When SrFe2As2 in I4/mmm is calculated with r2SCAN, the magnetization M is 0.00 μB per atom.

When a vacant tellurium site (Va_Te) in S2 Sr3 Te1 in Immm is calculated with r2SCAN+rVV10 with HSE06 band edges (remark: further charges may be stable), the 300 K emission peak width (FWHM) for capture of a CBM electron by the +2 charge state is 0.38 eV.

We ran HSE06 on a random alloy of AgAl0.625Ga0.375Se2 in I-42d and found that its computed band gap E_g is 1.92 eV.

We ran r2SCAN on a chemically disordered alloy of ZrxY1−xIrSi (x = 0.75) in Pnma and found that its formation energy per atom is -1.17 eV atom⁻¹.

When an interstitial hydrogen atom (H_i) in Hf2 N2 S1 in Immm is calculated with r2SCAN with HSE06 band edges, the (+1/-1) charge transition level above the VBM is 2.02 eV and the (+1/-1) charge transition level below the CBM is 1.18 eV.

When a germanium antisite on the copper site (Ge_Cu) in Ba1 Cu6 Ge2 S8 in Pbcm (site 8e at 0.44 0.59 0.55) is calculated with HSE06, the (+1/0) charge transition level above the VBM is 0.91 eV, the (+1/0) charge transition level below the CBM is 1.18 eV, the (0/-1) charge transition level above the VBM is 1.38 eV and the (0/-1) charge transition level below the CBM is 0.71 eV.

We ran r2SCAN on a chemically disordered alloy of RuxGe1−xO2 (x = 0.25) in P4_2/mnm and found that its E_mix is 18.6 meV per atom, its alloy interaction parameter is 0.297 eV per shared site, its mass per unit volume is 6.41 g/cm3 and its (V − V_Vegard)/V_Vegard is 0.6 %.

We ran DD-RSH-CAM on tin at the tellurium position (Sn_Te) in beta-tellurium dioxide (remark: further charges may be stable) and found that its (0/-1) charge transition level above the VBM is 2.91 eV, its (0/-1) charge transition level below the CBM is 1.13 eV, its (-1/-2) charge transition level above the VBM is 3.06 eV and its (-1/-2) charge transition level below the CBM is 0.98 eV.

We ran r2SCAN+rVV10 with HSE06 band edges on lithium at the zinc position (Li_Zn) in Mg1 Se2 Zn1 in Pna2_1 (in the growth that favours it most) (remark: further charges may be stable) and found that its E_form (E_F at midgap) is 0.04 eV.

We ran r2SCAN+rVV10 with HSE06 band edges on lanthanum at the barium position (La_Ba) in Ba1 Ca1 P2 Zn1 in Cmc2_1 (in the growth that favours it most) and found that its E_form (E_F at midgap) is 0.34 eV.

When Mg on In's site in K2LiInAs2 in Cmce is calculated with r2SCAN+rVV10 with HSE06 band edges, the (0/-1) charge transition level above the VBM is 0.07 eV and the (0/-1) charge transition level below the CBM is 1.35 eV.

We ran HSE06 on molybdenum at the arsenic position (Mo_As) in As1 In1 Li4 O6 in C2 and found that its (+1/0) charge transition level above the VBM is 2.61 eV, its (+1/0) charge transition level below the CBM is 2.28 eV, its (0/-1) charge transition level above the VBM is 3.45 eV, its (0/-1) charge transition level below the CBM is 1.44 eV, its (-1/-2) charge transition level above the VBM is 4.36 eV and its (-1/-2) charge transition level below the CBM is 0.54 eV.

When oxygen at the fluorine position (O_F) in rhombohedral gallium fluoride is calculated with r2SCAN with HSE06 band edges, the zero-phonon line (ZPL) for hole capture at q = -1 is 4.74 eV, the relaxation energy for hole capture in charge state -1 is 1.70 eV, the mean phonon energy ħω for hole capture at q = -1 is 55 meV, the lower bound on the Huang–Rhys factor S for hole capture in charge state -1 is 30.9, the classical hole capture barrier (q = -1) is 1.37 eV and the peak emission energy E_em for hole capture at charge -1 (if radiative) is 3.05 eV.

We ran r2SCAN+U on the FeVO4·H2O (001) surface in P-1 (outermost layer O, subsurface O and FeH2) and found that its shift of the outer O atoms toward the vacuum, relative to the slab midplane is -0.14 Å.

When the (10-11) surface of La3MnGa5O14 in P321 (ending in half a plane of Ga over 2 O) is calculated with r2SCAN+U, the shift of the outer Ga atoms toward the vacuum, relative to the slab midplane is -0.17 Å.

We ran r2SCAN with HSE06 band edges on O vacancy in Zn2Ti3O8 in P4332 (site 24e at 0.11 0.14 0.39) (remark: further charges may be stable) and found that its zero-phonon line (ZPL) for hole capture at q = 0 is 3.30 eV, its relaxation energy for hole capture in charge state 0 is 1.18 eV, its mean phonon energy ħω for hole capture at q = 0 is 48 meV, its lower bound on the Huang–Rhys factor S for hole capture in charge state 0 is 24.4, its classical hole capture barrier (q = 0) is 0.96 eV and its peak emission energy E_em for hole capture at charge 0 (if radiative) is 2.12 eV.

When copper at the magnesium position (Cu_Mg) in magnesium metaphosphate (MgP2O6) in C2/c (site 4c at 0.25 0.25 0) is calculated with r2SCAN with HSE06 band edges, the (+1/0) charge transition level above the VBM is 1.37 eV, the (+1/0) charge transition level below the CBM is 6.37 eV, the (0/-1) charge transition level above the VBM is 4.63 eV and the (0/-1) charge transition level below the CBM is 3.11 eV.

When the Ag1 Ga1 S1 Te1 (101) surface in I2_12_12_1 (outermost layer Te, subsurface Ga, from the bulk band edges) is calculated with HSE06, the E_vac − E_CBM is 4.24 eV.

When a dilute Al solute in Zr5Sb3S in P63/mcm is calculated with r2SCAN (remark: it replaces Sb), the heat of solution ΔH_sol at the solubility limit is 0.01 eV and the volume change is -3.8 Å³ per solute atom.

We ran r2SCAN+rVV10 on C6H3Ag2ClO4S in P2_1/c and found that its overall nucleus-to-nucleus thickness of the 2D sheet is 11.18 Å, its interlayer spacing in the crystal is 11.68 Å and its shortest interatomic distance between layers is 2.68 Å.

We ran r2SCAN with HSE06 band edges on the magnesium self-interstitial (Mg_i) in Mg2 Mo3 O8 in P6_3mc (in the growth that favours it most) (remark: further charges may be stable) and found that its E_form (E_F at midgap) is -0.40 eV.

When a vacant selenium site (Va_Se) in Al2 Bi1 Se4 in P4/nnc is calculated with r2SCAN+rVV10 with HSE06 band edges, the ZPL (e⁻ capture at q = -1) is 1.57 eV and the Franck–Condon shift for electron capture at charge -1 is 1.32 eV.

We ran r2SCAN with HSE06 band edges on a carbon antisite on the silicon site (C_Si) in 3C-silicon carbide (in the growth that favours it most) and found that its E_form (E_F at midgap) is 3.31 eV.

When a germanium antisite on the magnesium site (Ge_Mg) in orthopyroxene magnesium metagermanate (site 8c at 0.15 0.12 0.16) is calculated with HSE06 (remark: further charges may be stable), the (+2/0) charge transition level above the VBM is 3.57 eV and the (+2/0) charge transition level below the CBM is 1.42 eV.

We ran r2SCAN with HSE06 band edges on the germanium self-interstitial (Ge_i) in Ca7 Ge3 H3 Li1 in Pnma and found that its (+2/+1) charge transition level above the VBM is 0.10 eV, its (+2/+1) charge transition level below the CBM is 1.14 eV, its (+1/0) charge transition level above the VBM is 0.32 eV and its (+1/0) charge transition level below the CBM is 0.92 eV.

When an interstitial arsenic atom (As_i) in monoclinic gallium oxide is calculated with HSE06 (remark: further charges may be stable), the emission FWHM at 300 K for hole capture in charge state 0 is 0.70 eV.

When helium interstitial migration in bulk 2H-molybdenum disulfide (neutral) is calculated with r2SCAN, the migration energy barrier E_m parallel to the (0 0 1) plane is 0.90 eV.

When nitrogen at the oxygen position (N_O) in La2 O4 Se1 Si1 in Pbcm (site 8e at 0.45 0.23 0.62) is calculated with HSE06, the (+1/-1) charge transition level above the VBM is 0.62 eV and the (+1/-1) charge transition level below the CBM is 3.13 eV.

We ran HSE06 on a vacant selenium site (Va_Se) in Ba2 O1 Se1 in Pmn2_1 (remark: further charges may be stable) and found that its (+2/+1) charge transition level above the VBM is 1.59 eV, its (+2/+1) charge transition level below the CBM is 1.31 eV, its (+1/0) charge transition level above the VBM is 2.57 eV and its (+1/0) charge transition level below the CBM is 0.33 eV.

When SnSiTe3 in P-31m is calculated with r2SCAN+rVV10, the overall nucleus-to-nucleus thickness of the 2D sheet is 3.94 Å, the strain ε of the layer when freed from the bulk is -0.2 %, the interlayer spacing in the crystal is 7.21 Å and the shortest interatomic distance between layers is 4.02 Å.

We ran r2SCAN on the O5 Ta1 V1 (100) surface in P4/n (outermost layer O, subsurface O and TaVO) and found that its shift of the outer O atoms toward the vacuum, relative to the slab midplane is -0.04 Å.

We ran r2SCAN on the cubic Laves phase yttrium dialuminide (100) surface (outermost layer half a plane of Al, subsurface Y) and found that its direction-averaged surface stress (tensile positive) is 1.7 N/m.